amorphous InGaZnO₄ generated with a cooling rate of 3 K/ps, O atom (bonded to 3 In and 1 Zn; 2.89 Å from the defect) at interstitial H (charge -1; as H on metal; nearest metals Zn at 1.8 Å, In at 2.0 Å, In at 2.4 Å, Ga at 2.7 Å and Ga at 2.7 Å); DFT (r2SCAN) (remark: such values missed their lab check; a learned potential made the glass; usually not the lowest form at this charge); ¹⁷O quadrupolar coupling constant C_Q: -2.23 MHz; electric field gradient asymmetry parameter: 0.36